[PBE+D3(BJ)] ordered VS₁.₅Se₀.₅ [#187], +3% equibiaxial strain in (0001): volume = 17.9 Å³/atom
[DFT-r2SCAN] Hf₂La₂O₅Se₂ [#139], at a pressure of 4 GPa: volume = 17.9 Å³/atom
[DFT (LDA)] HfO₂PbS [#123], at a pressure of 12 GPa: volume = 15.3 Å³/atom
[DFT (LDA)] SnTe₂ [#227]: volume = 29.6 Å³/atom